Computed values

Formula, Symmetry, System, Method, E_vac − E_F [eV]
NiF3, -, "(11-20) slab, approx. thickness 10 Å, Br instead of the outermost F", DFT-PBEsol, 5.42
V4Mo5, I4/mmm, "(110) surface, 12.9 Å film", r2SCAN+SOC, 4.64
Ta2WMn, -, "(100) film, about 9 Å thick ({110} on the underlying cubic axes), with Fe for the outermost Mn", DFT-PBEsol, 4.68
Ti2Ni, I4/mcm, "(101) surface, 13.2 Å film", DFT (LDA), 3.81